First-principles data

1. InGaZnO₄ in a low-density amorphous state at 4.75 g/cm³, O atom (bonded to 4 Zn; 3.66 Å from the defect) at interstitial H (charge -1; as a hydroxyl; nearest metals Zn at 2.3 Å, Ga at 2.3 Å, In at 2.6 Å, In at 2.8 Å and In at 2.8 Å): LAK on r2SCAN geometries (remark: such values missed their lab check; a learned potential made the glass; it may ionize in a larger cell; metals trap two of the electrons, and in HSE06 such forms are almost never as stable as charge +1; includes a lasting rearrangement of the glass) quadrupole coupling C_Q of ¹⁷O -2.40 MHz